First-principles data

Compound & Functional & Result \\
\hline
Fe Σ5(310) GB + B & VASP (PBEsol) & segregation energy -2.68 eV per solute; embrittling potency -1.16 eV per solute; segregation energy of the least bound solute -2.68 eV; boundary expansion 0.377 Å \\
tungsten-decorated Σ3(111) boundary of iron & our DFT code (PBE) & segregation energy -0.362 eV per solute; embrittling potency -0.496 eV per solute; segregation energy of the least bound solute -0.362 eV; boundary expansion 0.813 Å \\
Co Σ5(310) GB + Y & our DFT code (PBE) & segregation energy -2.15 eV per solute; segregation energy of the least bound solute -2.15 eV; boundary expansion 1.39 Å \\
Cu Σ5(310) with Hf & our DFT code (PBE) & segregation energy -1.47 eV per solute; embrittling potency -1.34 eV per solute; segregation energy of the least bound solute -1.47 eV; boundary expansion 1.10 Å \\
Σ3(111) Fe boundary containing both Sn and Zn solutes & VASP (PBEsol) & segregation energy -1.03 eV per solute; boundary expansion 1.26 Å \\
nitrogen-decorated Σ3(111) boundary of vanadium & our DFT code (PBE) & segregation energy -0.396 eV per solute; embrittling potency -0.698 eV per solute; segregation energy of the least bound solute -0.396 eV; boundary expansion 0.215 Å \\
Ir Σ5(310) GB + Sc & our DFT code (PBE) & segregation energy -1.42 eV per solute; embrittling potency -0.360 eV per solute; segregation energy of the least bound solute -1.42 eV; boundary expansion 1.06 Å \\
Fe Σ5(210) GB + Zr & our DFT code (PBE) & segregation energy -1.24 eV per solute; segregation energy of the least bound solute -1.24 eV; boundary expansion 1.19 Å \\